orthorhombic TlO4Cl [Pnma], (001) slab, t_film = 11.2 Å by DFT (PBEsol) → electron affinity 2.61 eV
Al5W [P6322], substitutional rhenium on the aluminum site (site 3 of 3), 1 out of 30 by PET-OMat-S (machine-learned potential) → substitution energy 0.48 eV
Nb2CuSe6 [C2/m], 2D sheet, thickness 1 layer by r2SCAN+D3(BJ) → formation energy -0.60 eV/atom
SnMg3STeSe2 [Cm] by OFR2 (remark: doubtful: it includes the strain energy of another functional's geometry) → energy of mixing from Mg3SnSSe3 and Mg3SnSTe3 in the Cm structure 13.19 meV/atom